Calculated properties

ωB97X-D3(BJ) gives gaseous TeEt2 (name: diethyltellurium) a Te-C distance (center to ligand) of 2.131 Å and a C-Te-C angle of 96 degrees. PBE0-D3(BJ) predicts that gaseous TeMe(SMe) has a Te-C distance (centre to ligand) of 2.141 Å, a Te-S distance (centre to ligand) of 2.363 Å, an intrinsic atomic orbital charge on the central Te of 0.29 e and a Bader charge on the central Te of 0.48 e. PBE0-D3(BJ) gives gaseous TeMe(NHMe) a Te-C distance (centre to ligand) of 2.145 Å, a Te-N distance (centre to ligand) of 2.012 Å, an intrinsic atomic orbital charge on the central Te of 0.45 e and a Bader charge on the central Te of 0.67 e. PBE0-D3(BJ) gives gaseous TeMe(SiH3) a Te-C distance (centre to ligand) of 2.150 Å, a Te-Si distance (centre to ligand) of 2.484 Å, an intrinsic atomic orbital charge on the central Te of 0.06 e and a Bader charge on the central Te of -0.24 e. ωB97X-D3(BJ) gives gaseous Te(vinyl)Cl (name: chloro(vinyl)tellurium) a Te-C distance (center to ligand) of 2.080 Å, a Te-Cl distance of 2.320 Å and a C-Te-Cl angle of 97 degrees. ωB97X-D3(BJ) gives gaseous TeEtCl⁻ (doublet, anion of: chloro(ethyl)tellurium) a Te-C distance (center to ligand) of 2.139 Å, a Te-Cl distance of 2.914 Å and a C-Te-Cl angle of 80 degrees. ωB97X-D3(BJ) predicts that gaseous TeMe(SMe)⁺ (doublet, cation of: (methanethiolato)(methyl)tellurium) has a Te-C distance (center to ligand) of 2.110 Å, a Te-S distance of 2.292 Å and a C-Te-S angle of 94 degrees. PBE0-D3(BJ) gives gaseous Te(iBu)2 a Te-C distance (centre to ligand) of 2.157 Å, an intrinsic atomic orbital charge on the central Te of 0.24 e and a Bader charge on the central Te of 0.38 e.